[rev-vdW-DF2] Ni(iPr-dad) adsorbed on Al/Ni-terminated NiAl(110), iPr-dad: 1,4-diisopropyl-1,4-diazabutadiene: shortest adsorbate-surface Ni-Ni bond length = 2.41 angstrom, d(Ni_ads–Al_surf), shortest = 2.58 angstrom, maximum C–C bond distance in the adsorbate = 1.53 angstrom, Ni–N bond length in the adsorbate = 1.95 angstrom, longest carbon-nitrogen bond length in the adsorbate = 1.48 angstrom